Computed values

1. Li2InGa2 in R-3m, wavelength: 250, thickness: 10: PBE, from the optical spectrum Drude plasma frequency 5.52 eV
2. Pd3Pt5P in Cmcm, wavelength: 633, thickness: 10: PBEsol, from the optical spectrum Drude plasma frequency 3.18 eV